First-principles data

At the r²SCAN+rVV10 level, monoclinic MgIn$_2$Bi$_2$ in Cm shows a DOS at the Fermi level (SOC included) of 0.25 per eV per atom.